| Formula | Symmetry | Case | Method | Result |
|---|---|---|---|---|
| Cd2ZnTe3 | Cc, monoclinic | - | HSE06 hybrid DFT | calculated minimum direct band gap 1.76 eV; calculated SOC-corrected band gap 1.47 eV |
| Al5P3Se3 | Cm | (13-1) surface | r2SCAN meta-GGA | surface energy γ 0.86 J/m² |